Calculated properties

formula & system & method & remark & log10 of the uptake rate on TiN(100) over that on SiO2 (150 °C) \\
\hline
bare TiN(100) vs. a-SiO$_2$, σ(OH) = 4.1 nm⁻² & initial uptake of tricarbonyl(trimethylenemethane)ruthenium after the inhibitor acetylacetone (enol) (100 Pa; a layer with a one-molecule gap in each cell wherever it stays), precursor partial pressure 10 Pa & transition-state theory on rev-vdW-DF2//r2SCAN+rVV10 (no better than guessing on published processes) & this method missed its lab check on sticking probabilities; first steps on ideal surfaces, not a film's selectivity; one patch of a glass that a learned potential made; the reference surface relaxed to a lower form; the slab has a lower form; this approach missed its lab check on selectivity; uptake on TiN(100) may be too low & -26.2 \\